Simulation summary

Within r²SCAN+U, Ni₂UO₂(PO₄)₂ in C2/m is found to have a P 3p electron count per atom (filled states) of 1.0, a P 3p-band center vs. VBM (occupied states) of -5.34 eV, an O 2p electron count per atom (filled states) of 4.9 and an O 2p-band center vs. VBM (occupied states) of -3.08 eV.

Within r2SCAN, SrZn₄Si₃ in P4/mmm is found to have an electric field gradient Vzz at Sr of 1.95 ×10²¹ V/m², a ηQ(Sr) of 0.00, a magnitude of the Sr quadrupole coupling constant of 14.4 MHz, a Sr NQR frequency ν_NQR (highest line) of 2.40 MHz, an electric field gradient Vzz at Zn of -1.61 ×10²¹ V/m² and a ηQ(Zn) of 0.70.

Mg5GaSn in P4/mmm was studied in r2SCAN, where its shortest Mg–Ga bond length equals 2.77 Å, its Mg–Mg nearest-neighbor distance equals 3.03 Å and its shortest Mg–Sn bond length equals 3.10 Å.

Within r2SCAN, Y2CoC4 in Ibam is found to have a Drude plasma energy ħΩ_p of 2.16 eV, a root mean square (RMS) electron velocity on the Fermi surface of 3.35 ×10⁵ m/s, a λ × ρ0 of 38.3 ×10⁻¹⁶ Ω m², a plasma frequency along the direction where it is lowest of 1.93 eV, a plasma frequency along the direction where it is highest of 2.43 eV and a resistivity–mean free path product along the best axis of 30.3 ×10⁻¹⁶ Ω m².